DFT results

Bi2Sc3Se (C2/m, No. 12) by LDA -> volume 23.2 Å³ per atom
GaAgFr2F6 (Fm-3m, No. 225), +1.5% (111) biaxial strain by r2SCAN -> lowest optical phonon at the zone centre (negative if imaginary) 58.86 cm⁻¹
AgW2 (Fmmm, No. 69) by EAM (force field) -> bulk modulus 203 GPa
Y4SeS3Te2 (C2, No. 5) by RS-DDH -> calculated band gap 2.67 eV
Hg3Se2Te (P3m1) by r2SCAN -> density 7.797 g/cm³, mean distance to the nearest neighbour 2.700 Å, lattice constant a 4.467 Å, lattice constant c 10.94 Å, mean distance from the Hg site to its 4 nearest neighbours 2.737 Å
SnSiO4 (Cmmm), +1% biaxial strain in the (010) plane by PBEsol -> calculated smallest direct gap 1.867 eV
AlGa3PAs3 (Pmm2, No. 25), +1.5% axial strain in the [010] direction by DD-r²SCANH -> calculated band gap 1.80 eV
FeB (Cmcm, No. 63), sheared by +6.75% between the [100] and [001] axes by HSE12s (remark: doubtful) -> lowest optical phonon at the zone centre (negative if imaginary) -249.7 cm⁻¹